Computed values

When CrP4(001) (C2/c) (7.9 Å film) is calculated with vdW-DF2 (remark: doubtful), the DOS near EF (about ±0.2 eV) is 0.344 states/eV per atom, the spin polarization near the Fermi level is 20.02 % and the largest on-site spin moment is 1.135 μ_B. We ran DFT-PBEsol on RbCuTe3(001) (C2/c) (7.7 Å film) (remark: doubtful) and found that its DOS near EF (about ±0.2 eV) is 0.518 states/eV per atom. We ran MS0 on NbRhNi(100) (Amm2) (9.6 Å film) and found that its DOS near EF (about ±0.2 eV) is 0.725 states/eV per atom. When an ultrathin sheet of Ta2CrS6 (C2/m) (1 layer) is calculated with rVV10, the DOS near EF (about ±0.2 eV) is 0.323 states/eV per atom, the spin polarization near the Fermi level is -51.80 % and the largest on-site spin moment is 2.373 μ_B. We ran SOGGA on InSnBi(100) (I4mm) (3.6 Å film) and found that its DOS near EF (about ±0.2 eV) is 0.604 states/eV per atom. When TaW2Mo2(0001) (R-3m) (9.1 Å film) is calculated with DFT (r2SCAN), the DOS near EF (about ±0.2 eV) is 0.791 states/eV per atom. We ran DFT (r2SCAN) on the (110) surface of Ta2MoPd (P4/mmm) (11.4 Å film) (remark: doubtful) and found that its DOS near EF (about ±0.2 eV) is 0.696 states/eV per atom. We ran vdW-DF3-opt1 on NbNi2(100) (Cmcm) (7.8 Å film) and found that its DOS near EF (about ±0.2 eV) is 1.080 states/eV per atom. We ran DFT (r2SCAN) on a (001) film of Hf2PtAu (about 13 Å thick (on the ordered crystal's own axes), with Ti for the outermost Hf) and found that its DOS near EF (about ±0.2 eV) is 0.626 states/eV per atom, its spin polarization near the Fermi level is 6.05 % and its largest on-site spin moment is 0.937 μ_B. When a (0001) surface slab of Sc6Sn2O (about 10 Å thick (on the ordered crystal's own axes), with Al for the outermost Sc) is calculated with HSE12s, the DOS near EF (about ±0.2 eV) is 0.652 states/eV per atom. When an ultrathin sheet of GeSeTe (Pmm2) (2 layers) is calculated with DFT (LDA), the DOS near EF (about ±0.2 eV) is 0.301 states/eV per atom. When Au2Cu2SnBi(100) (I4mm) (4.2 Å film) is calculated with DFT (r2SCAN) (remark: doubtful), the DOS near EF (about ±0.2 eV) is 0.276 states/eV per atom. We ran MS-B86bl on Ag3AuSe2 (R32) and found that its DOS near EF (about ±0.2 eV) is 0.052 states/eV per atom. When a (110) surface slab of Zr2TaFe (about 9 Å thick) is calculated with BLYP, the DOS near EF (about ±0.2 eV) is 0.940 states/eV per atom and the spin polarization near the Fermi level is -2.33 %. We ran DFT-PBEsol on a (100) surface slab of FePt2Ni8 (about 12 Å thick (on the ordered crystal's own axes), with Co for the outermost Pt) and found that its DOS near EF (about ±0.2 eV) is 1.189 states/eV per atom, its spin polarization near the Fermi level is -64.92 % and its largest on-site spin moment is 2.778 μ_B. When MgRuCoSi(110) (F-43m) (12.3 Å film) is calculated with DFT-PBEsol, the DOS near EF (about ±0.2 eV) is 0.910 states/eV per atom. We ran r2SCAN+rVV10 on La2Y4Sn3O2(101) (I4/mmm) (4.6 Å film) and found that its DOS near EF (about ±0.2 eV) is 0.791 states/eV per atom. When the (11-20) surface of La3P2S (P-3m1) (4.2 Å film) is calculated with hybrid DFT (HSE06), the DOS near EF (about ±0.2 eV) is 0.321 states/eV per atom. We ran DFT-PBEsol on the (100) surface of HfCu4Zn4 (I4/mmm) (8.4 Å film) (remark: doubtful) and found that its DOS near EF (about ±0.2 eV) is 0.342 states/eV per atom. When Rh2Pt (I4/mmm) is calculated with PBEsol+SOC, the DOS near EF (about ±0.2 eV) is 1.554 states/eV per atom and the Fermi velocity averaged over the Fermi surface is 3.953 10⁵ m/s. When fluorite-type PtSn2(110) (4.6 Å film) is calculated with vdW-DF3-opt1, the DOS near EF (about ±0.2 eV) is 0.687 states/eV per atom. When the (10-10) surface of Hf2Ni4ZnIn (P-3m1) (7.2 Å film) is calculated with DFT (r2SCAN), the DOS near EF (about ±0.2 eV) is 0.536 states/eV per atom. We ran r2SCAN+rVV10 on Ru5Ir6Co(001) (Immm) (17.0 Å film) and found that its DOS near EF (about ±0.2 eV) is 0.979 states/eV per atom, its spin polarization near the Fermi level is -11.61 % and its largest on-site spin moment is 2.019 μ_B. We ran DFT (r2SCAN) on the (0001) surface of MoPt3Ni3 (P63/m) (4.3 Å film) and found that its DOS near EF (about ±0.2 eV) is 1.122 states/eV per atom. We ran N12 on a (100) surface slab of Ta2WMo6 (about 12 Å thick (on the ordered crystal's own axes), with Nb for the outermost Mo) and found that its DOS near EF (about ±0.2 eV) is 0.618 states/eV per atom. When Ni2SeTe2(001) (P-1) (14.9 Å film) is calculated with DFT (LDA), the DOS near EF (about ±0.2 eV) is 0.712 states/eV per atom. When TaAu4 (I4/mmm) is calculated with r2SCAN+D3(BJ), the DOS near EF (about ±0.2 eV) is 0.401 states/eV per atom. When Hf2TaAu(110) (P4/mmm) (7.1 Å film) is calculated with SG4, the DOS near EF (about ±0.2 eV) is 1.072 states/eV per atom. We ran DFT (r2SCAN) on Mg4YPt5(110) (P4/mmm) (9.4 Å film) and found that its DOS near EF (about ±0.2 eV) is 0.237 states/eV per atom. When TaPd2Cu (P4/mmm) is calculated with DFT (r2SCAN), the DOS near EF (about ±0.2 eV) is 0.545 states/eV per atom and the Fermi velocity averaged over the Fermi surface is 4.844 10⁵ m/s. We ran DFT (r2SCAN) on a (110) surface slab of MnAu2Zn (about 9 Å thick, with Pt for the outermost Au) and found that its DOS near EF (about ±0.2 eV) is 0.401 states/eV per atom, its spin polarization near the Fermi level is -7.68 % and its largest on-site spin moment is 4.447 μ_B. We ran r2SCAN-L on Pt2Pd8Sn(001) (C2/m) (11.9 Å film) and found that its DOS near EF (about ±0.2 eV) is 1.399 states/eV per atom.